First-principles data

Compound & Space group & Case & Functional & Density of states within about 0.2 eV of the Fermi level [states/eV per atom] \\
\hline
Nb5Se4 & I4/m & -0.75% strain applied along the [100] axis & GFN1-xTB (tight binding) & 1.502 \\
Y3RhAgPdGa3 & P-6 & -1.5% strain applied along the [11-20] axis & WC & 0.812 \\
ZrTiVN3 & P3m1 & ε_biax = -4.5% in the (11-20) plane, all other strains zero & SCAN+rVV10 & 0.458 \\
Hf4FeZn & P4/mmm & - & PBEsol & 0.614 \\